r2SCAN's harmonic phonons, and in part a learned potential's expansion of a structure that it relaxed and DFT didn't run on CaAl2C2 [P-3m1, trigonal] finished: zero-point correction to Eg calculated with r2SCAN phonons = -134 meV, Eg(300 K) − Eg(static) with r2SCAN phonons = -152 meV, temperature derivative of the energy gap at T ≈ 300 K, with r²SCAN phonons = -0.140 meV/K
r2SCAN's harmonic phonons, and in part a learned potential's expansion of a structure that it relaxed and DFT didn't run on K2Se3 [Cmc21] finished: zero-point correction to Eg calculated with r2SCAN phonons = -112 meV, Eg(300 K) − Eg(static) with r2SCAN phonons = -261 meV, temperature derivative of the energy gap at T ≈ 300 K, with r²SCAN phonons = -0.673 meV/K
r2SCAN's harmonic phonons, and in part a learned potential's expansion of a structure that it relaxed and DFT didn't run on zincblende Ge0.5Si0.5 finished: zero-point correction to Eg calculated with r2SCAN phonons = -47 meV, Eg(300 K) − Eg(static) with r2SCAN phonons = -96 meV, temperature derivative of the energy gap at T ≈ 300 K, with r²SCAN phonons = -0.247 meV/K